Computed values

Compound	System	Functional	Remark	Energy of the initial state relative to the neutral passivated site alone and HF in the gas [eV]	Energy of the transition state relative to the neutral passivated site alone and HF in the gas [eV]	Reaction energy from separated reactants to separated products [eV]
Si dangling bond back-bonded to three O atoms near the interface of SiO2 on Si0.75Ge0.25(110) strained to Si	4.3 Å into the amorphous SiO2 from interface 2, total charge 0, reaction: Si-H + HF → Si-F + H2	HSE06	one path at one site in one model; not checked against measurements	-0.18	1.53	-1.24